First-principles data

PET-OMat-S (machine-learned potential) gives Ag2MnCr2S6 in C2/m a Voigt–Reuss–Hill shear modulus of 18.08 GPa, a VRH-averaged elastic modulus E of 47.60 GPa, a VRH Poisson's ratio of 0.316, an aggregate compressional wave velocity VP of 4.034 km s⁻¹, a S-wave velocity of the polycrystalline material of 2.091 km s⁻¹ and a Debye temperature from elastic constants of 253.8 K. PET-OMAD-S (machine-learned potential) predicts that CuPd₅Au₆In₄ in Fmmm has a Voigt–Reuss–Hill shear modulus of 38.25 GPa, a VRH-averaged elastic modulus E of 105.7 GPa, a highest phonon frequency at q = 0 for the cell used in the calculation of 185.2 cm-1, an enthalpy of mixing ΔH_mix from the Pmmm end members Pd₃Au₃In₂ and Cu₃Au₃In₂ of 1.485 meV/atom, a VRH Poisson's ratio of 0.381 and an aggregate compressional wave velocity VP of 3.757 km s⁻¹. SevenNet-l3i5 (machine-learned potential) gives Pt₈Ag in P3̄1m a Voigt–Reuss–Hill shear modulus of 55.42 GPa, a VRH-averaged elastic modulus E of 152.9 GPa, an elastic stiffness constant C11 of 297.8 GPa, an elastic stiffness constant C12 of 169.6 GPa, an elastic stiffness constant C13 of 163.6 GPa and an elastic stiffness constant C33 of 319.1 GPa. MACE-MPA-0 (machine-learned potential) gives Ti5CrRh4 in P4/mmm a Voigt–Reuss–Hill shear modulus of 43.70 GPa, a VRH-averaged elastic modulus E of 121.2 GPa, an elastic stiffness constant C11 of 234.3 GPa, an elastic stiffness constant C12 of 128.4 GPa, an elastic stiffness constant C13 of 167.5 GPa and an elastic stiffness constant C33 of 217.3 GPa. PET-OMAD-S+D3(BJ) (machine-learned potential) predicts that Ga₂Te₄Se in C2/m has a Voigt–Reuss–Hill shear modulus of 19.97 GPa, a VRH-averaged elastic modulus E of 50.19 GPa, a highest phonon frequency at q = 0 for the cell used in the calculation of 244.5 cm-1 and a VRH Poisson's ratio of 0.257. PET-MAD-S 1.6 (machine-learned potential) gives Mo2Ga2C in P63/mmc a Voigt–Reuss–Hill shear modulus of 73.19 GPa, a VRH-averaged elastic modulus E of 190.1 GPa, an elastic stiffness constant C11 of 229.7 GPa, an elastic stiffness constant C12 of 96.03 GPa, an elastic stiffness constant C13 of 112.3 GPa and an elastic stiffness constant C33 of 348.8 GPa. DFT (PBEsol) gives YH₂Cl in P6/mmm a Voigt–Reuss–Hill shear modulus of 23.27 GPa, a VRH-averaged elastic modulus E of 61.76 GPa, an elastic stiffness constant C11 of 120.4 GPa, an elastic stiffness constant C12 of 33.84 GPa, an elastic stiffness constant C13 of 0.38 GPa and an elastic stiffness constant C33 of 235.7 GPa. PET-MAD-S 1.6 (machine-learned potential) gives TaNbPd₁₂Zn₂ in I4/mmm a Voigt–Reuss–Hill shear modulus of 74.26 GPa, a VRH-averaged elastic modulus E of 192.6 GPa, a highest phonon frequency at q = 0 for the cell used in the calculation of 233.9 cm-1, an enthalpy of mixing ΔH_mix from the P4/mmm end members TaPd₆Zn and NbPd₆Zn of 1.902 meV/atom, a VRH Poisson's ratio of 0.297 and an aggregate compressional wave velocity VP of 4.687 km s⁻¹. PET-OMat-S (machine-learned potential) gives Ga₃Al₂N₂Sb₂P in Cm a Voigt–Reuss–Hill shear modulus of 39.91 GPa, a VRH-averaged elastic modulus E of 102.6 GPa, a highest phonon frequency at q = 0 for the cell used in the calculation of 643.9 cm-1, an enthalpy of mixing ΔH_mix from the Cm end members Ga₃Al₂N₂P₃ and Ga₃Al₂N₂Sb₃ of 32.68 meV/atom, a VRH Poisson's ratio of 0.285 and an aggregate compressional wave velocity VP of 5.194 km s⁻¹. EAM (force field) predicts that Pt₇Ag₅ in C2/m has a Voigt–Reuss–Hill shear modulus of 59.47 GPa, a VRH-averaged elastic modulus E of 163.5 GPa, a VRH Poisson's ratio of 0.374, an aggregate compressional wave velocity VP of 4.133 km s⁻¹, a S-wave velocity of the polycrystalline material of 1.851 km s⁻¹ and a Debye temperature from elastic constants of 251.0 K. SevenNet-l3i5 (machine-learned potential) predicts that Zn₂Cd₂SSeTe₂ in Amm2 has a Voigt–Reuss–Hill shear modulus of 16.70 GPa, a VRH-averaged elastic modulus E of 44.75 GPa, a highest phonon frequency at q = 0 for the cell used in the calculation of 240.2 cm-1, an enthalpy of mixing ΔH_mix from the Amm2 end members Cd₄SSeTe₂ and Zn₄SSeTe₂ of 11.54 meV/atom, a VRH Poisson's ratio of 0.339 and an aggregate compressional wave velocity VP of 3.623 km s⁻¹. PET-OMat-S (machine-learned potential) gives Ba2LiAg3Ge4 in P-4m2 a Voigt–Reuss–Hill shear modulus of 21.38 GPa, a VRH-averaged elastic modulus E of 56.15 GPa, an elastic stiffness constant C11 of 82.68 GPa, an elastic stiffness constant C12 of 28.99 GPa, an elastic stiffness constant C13 of 39.02 GPa and an elastic stiffness constant C33 of 72.08 GPa. r2SCAN meta-GGA predicts that Sr₄Ga₂SiGeN₂ in Pm has a Voigt–Reuss–Hill shear modulus of 36.99 GPa, a VRH-averaged elastic modulus E of 90.37 GPa, an enthalpy of mixing ΔH_mix from the P21/m end members Sr₂GaGeN and Sr₂GaSiN of 0.175 meV/atom, a VRH Poisson's ratio of 0.221, an aggregate compressional wave velocity VP of 4.841 km s⁻¹ and a S-wave velocity of the polycrystalline material of 2.896 km s⁻¹. PET-OMat-S (machine-learned potential) gives Cs₂K₄IBr₅ in Cmmm a Voigt–Reuss–Hill shear modulus of 5.66 GPa, a VRH-averaged elastic modulus E of 14.50 GPa, a highest phonon frequency at q = 0 for the cell used in the calculation of 118.1 cm-1, an enthalpy of mixing ΔH_mix from the I4/mmm end members CsK₂Br₃ and CsK₂I₃ of 16.24 meV/atom, a VRH Poisson's ratio of 0.281 and an aggregate compressional wave velocity VP of 2.522 km s⁻¹. MACE-MPA-0 (machine-learned potential) gives TaMoAs₄ in P2/m a Voigt–Reuss–Hill shear modulus of 85.85 GPa, a VRH-averaged elastic modulus E of 216.2 GPa, a highest phonon frequency at q = 0 for the cell used in the calculation of 255.4 cm-1, a VRH Poisson's ratio of 0.259, an aggregate compressional wave velocity VP of 5.407 km s⁻¹ and a S-wave velocity of the polycrystalline material of 3.082 km s⁻¹. DFT (PBEsol) predicts that NaBTiO4 in I-4 has a Voigt–Reuss–Hill shear modulus of 33.56 GPa, a VRH-averaged elastic modulus E of 84.92 GPa, an elastic stiffness constant C11 of 112.4 GPa, an elastic stiffness constant C12 of 26.98 GPa and an elastic stiffness constant C13 of 38.96 GPa. PET-OMat-S (machine-learned potential) predicts that Sc2Hf3Zr3N8 in Fmmm has a Voigt–Reuss–Hill shear modulus of 153.6 GPa, a VRH-averaged elastic modulus E of 378.5 GPa, a highest phonon frequency at q = 0 for the cell used in the calculation of 533.9 cm-1, an enthalpy of mixing ΔH_mix from the Pm3̄m end members ScZr₃N₄ and ScHf₃N₄ of -1.943 meV/atom, a VRH Poisson's ratio of 0.232 and an aggregate compressional wave velocity VP of 7.031 km s⁻¹. MACE-MPA-0 (machine-learned potential) predicts that Ca₂Y₃LuO₈ in Cm has a Voigt–Reuss–Hill shear modulus of 44.70 GPa, a VRH-averaged elastic modulus E of 119.3 GPa, a highest phonon frequency at q = 0 for the cell used in the calculation of 586.6 cm-1, an enthalpy of mixing ΔH_mix from the Cmcm end members CaLu₂O₄ and CaY₂O₄ of 1.803 meV/atom, a VRH Poisson's ratio of 0.335 and an aggregate compressional wave velocity VP of 5.758 km s⁻¹. PET-OMat-S (machine-learned potential) predicts that Y₄RuPt₃ in P4/mmm has a Voigt–Reuss–Hill shear modulus of 41.49 GPa, a VRH-averaged elastic modulus E of 110.4 GPa, an elastic stiffness constant C11 of 177.9 GPa, an elastic stiffness constant C12 of 70.89 GPa, an elastic stiffness constant C13 of 78.76 GPa and an elastic stiffness constant C33 of 166.2 GPa. PET-OMat-S (machine-learned potential) predicts that Ge₅S₆ in C2/m has a Voigt–Reuss–Hill shear modulus of 27.08 GPa, a VRH-averaged elastic modulus E of 64.93 GPa, a highest phonon frequency at q = 0 for the cell used in the calculation of 245.1 cm-1, a VRH Poisson's ratio of 0.199, an aggregate compressional wave velocity VP of 4.209 km s⁻¹ and a S-wave velocity of the polycrystalline material of 2.580 km s⁻¹. GFN1-xTB (tight binding) predicts that GaAl2P3 in Cc has a Voigt–Reuss–Hill shear modulus of 36.99 GPa, a VRH-averaged elastic modulus E of 93.55 GPa, a VRH Poisson's ratio of 0.264, an empirically predicted hardness HV of 5.586 GPa, an aggregate compressional wave velocity VP of 6.474 km s⁻¹ and a S-wave velocity of the polycrystalline material of 3.664 km s⁻¹. DFT (PBEsol) predicts that CsRbAg6Te4 in C2/m has a Voigt–Reuss–Hill shear modulus of 7.26 GPa, a VRH-averaged elastic modulus E of 18.17 GPa, a VRH Poisson's ratio of 0.251, an aggregate compressional wave velocity VP of 2.020 km s⁻¹, a S-wave velocity of the polycrystalline material of 1.165 km s⁻¹ and a Debye temperature from elastic constants of 117.1 K. PET-OMat-S (machine-learned potential) gives CrPt₅ in P4/mmm a Voigt–Reuss–Hill shear modulus of 75.79 GPa, a VRH-averaged elastic modulus E of 203.9 GPa, an elastic stiffness constant C11 of 375.2 GPa, an elastic stiffness constant C12 of 110.6 GPa, an elastic stiffness constant C13 of 177.7 GPa and an elastic stiffness constant C33 of 291.6 GPa. MACE-MPA-0 (machine-learned potential) gives Sc5Fe in C2/m a Voigt–Reuss–Hill shear modulus of 26.67 GPa, a VRH-averaged elastic modulus E of 67.61 GPa, a VRH Poisson's ratio of 0.268, an aggregate compressional wave velocity VP of 4.851 km s⁻¹, a S-wave velocity of the polycrystalline material of 2.732 km s⁻¹ and a Debye temperature from elastic constants of 324.2 K. PET-OMat-S (machine-learned potential) predicts that MgSc₆Sn in P6̄m2 has a Voigt–Reuss–Hill shear modulus of 33.83 GPa, a VRH-averaged elastic modulus E of 84.39 GPa, an elastic stiffness constant C11 of 97.35 GPa, an elastic stiffness constant C12 of 36.72 GPa, an elastic stiffness constant C13 of 32.75 GPa and an elastic stiffness constant C33 of 101.7 GPa. PET-OMat-S (machine-learned potential) gives MnFeNi₅Ga in Amm2 a Voigt–Reuss–Hill shear modulus of 65.40 GPa, a VRH-averaged elastic modulus E of 162.2 GPa, a highest phonon frequency at q = 0 for the cell used in the calculation of 283.4 cm-1, an enthalpy of mixing ΔH_mix from the P6̄m2 end members MnFe₆Ga and MnNi₆Ga of 6.140 meV/atom, a VRH Poisson's ratio of 0.240 and an aggregate compressional wave velocity VP of 4.726 km s⁻¹. DFT (PBEsol) predicts that In₆GaP₃As₄ in R3m has a Voigt–Reuss–Hill shear modulus of 29.96 GPa, a VRH-averaged elastic modulus E of 77.31 GPa, an elastic stiffness constant C11 of 106.8 GPa, an elastic stiffness constant C12 of 41.50 GPa and an elastic stiffness constant C13 of 34.82 GPa. PET-OMat-S (machine-learned potential) predicts that LaRhGe in C2/m has a Voigt–Reuss–Hill shear modulus of 28.10 GPa, a VRH-averaged elastic modulus E of 74.88 GPa, a VRH Poisson's ratio of 0.333, an aggregate compressional wave velocity VP of 3.805 km s⁻¹, a S-wave velocity of the polycrystalline material of 1.906 km s⁻¹ and a Debye temperature from elastic constants of 225.4 K. r2SCAN meta-GGA predicts that Ba₂ZrSnO₆ in Fm3̄m (remark: doubtful: two programs disagree under PBEsol) has a Voigt–Reuss–Hill shear modulus of 99.63 GPa, a VRH-averaged elastic modulus E of 248.1 GPa, a VRH Poisson's ratio of 0.245, an aggregate compressional wave velocity VP of 6.661 km s⁻¹, a S-wave velocity of the polycrystalline material of 3.869 km s⁻¹ and a Debye temperature from elastic constants of 524.3 K. MACE-MPA-0 (machine-learned potential) predicts that Y₂CoIr₂Rh in C2/m has a Voigt–Reuss–Hill shear modulus of 56.35 GPa, a VRH-averaged elastic modulus E of 150.9 GPa, a highest phonon frequency at q = 0 for the cell used in the calculation of 235.8 cm-1, an enthalpy of mixing ΔH_mix from the R3̄m end members Y₂Ir₃Rh and Y₂Co₃Rh of -27.78 meV/atom, a VRH Poisson's ratio of 0.339 and an aggregate compressional wave velocity VP of 4.506 km s⁻¹. PET-OMAD-S (machine-learned potential) gives YIr4Ga6 in I-42m a Voigt–Reuss–Hill shear modulus of 62.84 GPa, a VRH-averaged elastic modulus E of 165.5 GPa, an elastic stiffness constant C11 of 244.7 GPa, an elastic stiffness constant C12 of 91.02 GPa, an elastic stiffness constant C13 of 113.4 GPa and an elastic stiffness constant C33 of 229.8 GPa. PET-OMat-S (machine-learned potential) gives TaV₂Ni in Ama2 a Voigt–Reuss–Hill shear modulus of 86.27 GPa, a VRH-averaged elastic modulus E of 223.9 GPa, a highest phonon frequency at q = 0 for the cell used in the calculation of 339.5 cm-1, an enthalpy of mixing ΔH_mix from the Pm3̄n end members Ta₃Ni and V₃Ni of 29.21 meV/atom, a VRH Poisson's ratio of 0.298 and an aggregate compressional wave velocity VP of 5.432 km s⁻¹.